Calculated properties

Sr2IrCd2 in C2/m, no. 12
functional: r2SCAN
density: 6.909 g/cc
mean NN distance: 2.903 Å
conventional unit-cell parameter β: 111.9 °
average bond length from Cd to its 2 closest atoms: 2.790 Å

Nb3Ge2 in P4/mbm, no. 127, neutral vacant Nb site (Va_Nb) (4-fold site), Ge-rich limit, 30-atom supercell
functional: HSE06
remark: doubtful: it includes the strain energy of another functional's geometry
formation energy: 1.25 eV